Calculated properties

Task: estimate the HSE06 on r2SCAN geometries result for an O atom (bonded to 2 In, 1 Ga and 1 Zn; 2.66 Å from the defect) at interstitial H (charge -1; as H on metal; nearest metals Ga at 1.6 Å, Zn at 1.8 Å, Zn at 2.5 Å, Ga at 2.6 Å and Zn at 2.7 Å) in InGaZnO4 (amorphous, quench rate = 3 K/ps) (remark: such values missed their lab check; a learned potential made the glass; usually not the lowest form at this charge; the sign means little, as η is near 1).
Answer: ¹⁷O quadrupolar coupling constant C_Q -1.39 MHz

Task: estimate the LAK on r2SCAN geometries result for an O atom (of a hydroxyl; neighbours Ga at 1.89 Å (which has 4 O), Ga at 1.94 Å (5 O); H at 0.998 Å; 1.0 Å from the defect) at an O vacancy holding two H (charge +2; as one H on metal and a hydroxyl; the missing O was bonded to 3 Ga; nearest metals Ga at 1.8 Å, Ga at 1.9 Å, Ga at 2.2 Å, Ga at 2.8 Å and Ga at 2.9 Å) in amorphous Ga2O3 (remark: such values missed their lab check; a learned potential made the glass).
Answer: ¹⁷O quadrupolar coupling constant C_Q 4.58 MHz and quadrupolar asymmetry 0.79

Task: estimate the LAK on r2SCAN geometries result for an O atom (bonded to 4 In; 3.43 Å from the defect) at an O vacancy holding one H (charge +1; as H on metal; the missing O was bonded to 3 In; nearest metals In at 1.6 Å, In at 2.2 Å, In at 2.4 Å, In at 3.1 Å and In at 3.8 Å) in a-In2O3 (remark: such values missed their lab check; a learned potential made the glass; includes a lasting rearrangement of the glass; the sign means little, as η is near 1).
Answer: ¹⁷O quadrupolar coupling constant C_Q 1.73 MHz

Q: What does HSE06 on r2SCAN geometries give for an O atom (bonded to 2 In and 2 Zn; 3.67 Å from the defect) at interstitial H (charge +1; as a hydroxyl; nearest metals Zn at 2.3 Å, In at 2.6 Å, In at 2.8 Å, In at 2.9 Å and Zn at 3.2 Å) in amorphous indium zinc oxide with an atomic In:Zn ratio of 1:2 (remark: such values missed their lab check; a learned potential made the glass)?
A: The ¹⁷O quadrupolar coupling constant C_Q is -1.52 MHz.

Task: estimate the LAK on r2SCAN geometries result for an O atom (bonded to 2 In, 1 Ga and 1 Zn; 2.26 Å from the defect) at an O vacancy holding one H (charge +1; as H on metal; the missing O was bonded to 2 In and 2 Ga; nearest metals Ga at 1.8 Å, Ga at 2.1 Å, In at 2.5 Å, In at 2.5 Å and Zn at 3.2 Å) in non-crystalline In–Ga–Zn oxide with [In]:[Ga]:[Zn] = 4:2:3 (remark: such values missed their lab check; a learned potential made the glass).
Answer: ¹⁷O quadrupolar coupling constant C_Q 2.65 MHz

Q: What does LAK on r2SCAN geometries give for an O atom (bonded to 3 Ga at 1.85 to 1.98 Å) in amorphous gallium zinc oxide with an atomic Ga:Zn ratio of 5:1 (no defects, quench #1) (remark: such values missed their lab check; a learned potential made the glass; the sign means little, as η is near 1)?
A: The ¹⁷O quadrupolar coupling constant C_Q is -3.98 MHz.

Task: estimate the HSE06 on r2SCAN geometries result for an O atom (bonded to 4 Zn at 1.92 to 2.02 Å) (the lower in coupling of 2 such) in amorphous indium zinc oxide with an atomic In:Zn ratio of 1:5 (no defects, quench #2) (remark: such values missed their lab check; a learned potential made the glass).
Answer: ¹⁷O quadrupolar coupling constant C_Q -2.70 MHz

Q: What does LAK on r2SCAN geometries give for an O atom (bonded to 4 Zn; to 1 In and 3 Zn without the defect; 2.19 Å from the defect) at interstitial H (charge -1; as a hydroxyl; nearest metals In at 2.6 Å, Zn at 2.6 Å, In at 2.6 Å, Zn at 2.7 Å and In at 2.9 Å) in amorphous indium zinc oxide with an atomic In:Zn ratio of 1:1 (remark: such values missed their lab check; a learned potential made the glass; it may ionize in a larger cell; metals trap two of the electrons, and in HSE06 such forms are almost never as stable as charge +1)?
A: The ¹⁷O quadrupolar coupling constant C_Q is -1.03 MHz.